{"compound": "Hf2FeCu", "space_group": "P4/mmm", "method": "HISS", "calculated band gap [eV]": 0.00}
{"compound": "Ru4SiGe", "space_group": "Pmc21", "method": "hybrid DFT (HSE06)", "calculated band gap [eV]": 0.00}